First-principles data

Q: What does transition-state theory on r²SCAN+rVV10 give for a single oxygen atom on the (110) face of copper (remark: this method missed its lab check on barriers)?
A: The rate per path of hopping in the second easiest direction (25 °C) is 21000 s⁻¹, the rate per path of hopping in the second easiest direction (100 °C) is 800000 s⁻¹, the rate per path of hopping in the second easiest direction (250 °C) is 5e+07 s⁻¹ and the rate per path of hopping in the second easiest direction (400 °C) is 4.8e+08 s⁻¹.